Simulation summary

loss of H2O⁺ from gaseous Pt(CO)2(OH2)⁺ to leave neutral Pt(CO)2 was studied in ωB97M-V//ωB97X-D3(BJ) (remark: not checked against measurements; a structure keeps a stray imaginary mode), where its dissociation energy at 0 K equals 4.82 eV.
Within ωB97M-V//ωB97X-D3(BJ), the gas-phase fragmentation of the rearranged CrO2Br2⁺ cation to Br⁺ and neutral CrO2Br (remark: not checked against measurements; unsure, as CCSD(T) disagrees; the double hybrid and the other functionals disagree) is found to have a dissociation energy at 0 K of 3.16 eV.
Within ωB97M-V//ωB97X-D3(BJ), the gas-phase dissociation SiEt(OMe)⁺ → Si(OMe)⁺ + C2H5 (remark: not checked against measurements) is found to have a dissociation energy at 0 K of 1.28 eV.
Within ωB97M-V//ωB97X-D3(BJ), InCl(NH3)⁺ formation from gaseous InCl2(NH3)⁺ by neutral loss of Cl (remark: not checked against measurements) is found to have a dissociation energy at 0 K of 3.50 eV.
Within ωB97M-V//ωB97X-D3(BJ), the gas-phase dissociation LaCl2(NEtMe)⁺ → LaCl(NEtMe) + Cl⁺ (remark: not checked against measurements) is found to have a dissociation energy at 0 K of 11.00 eV.
Within ωB97M-V//ωB97X-D3(BJ), the Cl⁻ + GaF2 dissociation channel of isolated GaF2Cl⁻ (remark: not checked against measurements) is found to have a dissociation energy at 0 K of 2.37 eV.
the gas-phase dissociation Mn(MeCp)(CO)⁺ → Mn(CO) + MeCp⁺ was studied in ωB97M-V//ωB97X-D3(BJ) (remark: not checked against measurements; a ground state's spin is unsure; a ligand is only loosely held, with no true bond), where its dissociation energy at 0 K equals 4.73 eV.
Within ωB97M-V//ωB97X-D3(BJ), the gas-phase dissociation SH(NMe2)⁺ → S(NMe2) + H⁺ (remark: not checked against measurements) is found to have a dissociation energy at 0 K of 8.59 eV.
Within ωB97M-V//ωB97X-D3(BJ), the gas-phase dissociation SnCl2(thf)⁻ (in loosely held pieces) → SnCl(thf) + Cl⁻ (thf: tetrahydrofuran) (remark: not checked against measurements) is found to have a dissociation energy at 0 K of 1.61 eV.
Within ωB97M-V//ωB97X-D3(BJ), the gas-phase dissociation GaBr3(SMe2)⁻ (in loosely held pieces) → GaBr2(SMe2)⁻ + Br (remark: not checked against measurements) is found to have a dissociation energy at 0 K of 2.20 eV.
the gas-phase dissociation GaMeF⁻ → GaMe + F⁻ was studied in ωB97M-V//ωB97X-D3(BJ) (remark: not checked against measurements), where its dissociation energy at 0 K equals 2.29 eV.
Within ωB97M-V//ωB97X-D3(BJ), the gas-phase dissociation IrMe2⁺ → IrMe + CH3⁺ (remark: not checked against measurements) is found to have a dissociation energy at 0 K of 4.44 eV.
Within ωB97M-V//ωB97X-D3(BJ), the gas-phase dissociation AsH2(OSiMe3)⁻ → AsH2⁻ + OSiMe3 (remark: not checked against measurements) is found to have a dissociation energy at 0 K of 2.23 eV.
the gas-phase dissociation ZrMeF3⁻ → ZrF3⁻ + CH3 was studied in ωB97M-V//ωB97X-D3(BJ) (remark: not checked against measurements), where its dissociation energy at 0 K equals 2.51 eV.
formation of the H⁺ fragment ion from gaseous PH2Cl⁺ by neutral loss of PHCl was studied in ωB97M-V//ωB97X-D3(BJ) (remark: not checked against measurements), where its dissociation energy at 0 K equals 7.06 eV.
Within ωB97M-V//ωB97X-D3(BJ), the gas-phase dissociation TeCl(OEt)⁺ → TeCl⁺ + OEt (remark: not checked against measurements; a structure keeps a stray imaginary mode) is found to have a dissociation energy at 0 K of 2.79 eV.
the gas-phase reaction GeCl3(NCO)⁻ → GeCl2(NCO)⁻ + Cl was studied in ωB97M-V//ωB97X-D3(BJ) (remark: not checked against measurements), where its dissociation energy at 0 K equals 1.86 eV.
Within ωB97M-V//ωB97X-D3(BJ), the gas-phase reaction InH(NH2)2⁻ → In(NH2)2⁻ + H (remark: not checked against measurements) is found to have a dissociation energy at 0 K of 1.56 eV.
the gas-phase fragmentation of the rearranged WH5⁺ cation to H⁺ and neutral WH4 was studied in ωB97M-V//ωB97X-D3(BJ) (remark: not checked against measurements), where its dissociation energy at 0 K equals 7.21 eV.
Within ωB97M-V//ωB97X-D3(BJ), the gas-phase dissociation Cu(OMe)⁺ → Cu + OCH3⁺ (rearranged) (remark: not checked against measurements) is found to have a dissociation energy at 0 K of 1.36 eV.
Within ωB97M-V//ωB97X-D3(BJ), the gas-phase reaction CH2SH⁻ → HSCH⁻ + H (parent molecule: sulfanylmethyl radical) (remark: not checked against measurements) is found to have a dissociation energy at 0 K of 3.89 eV.
the gas-phase dissociation CrO2HEt⁻ (rearranged) → Cr(O)HEt⁻ + O was studied in ωB97M-V//ωB97X-D3(BJ) (remark: not checked against measurements; unsure, as CCSD(T) disagrees; the double hybrid and the other functionals disagree), where its dissociation energy at 0 K equals 5.77 eV.
Within ωB97M-V//ωB97X-D3(BJ), formation of the H⁺ fragment ion from gaseous SiH(NH2)2⁺ by neutral loss of Si(NH2)2 (remark: not checked against measurements) is found to have a dissociation energy at 0 K of 9.29 eV.
the gas-phase dissociation InCl3(thf)⁻ (in loosely held pieces) → InCl2(thf) + Cl⁻ (thf: tetrahydrofuran) was studied in ωB97M-V//ωB97X-D3(BJ) (remark: not checked against measurements), where its dissociation energy at 0 K equals 1.96 eV.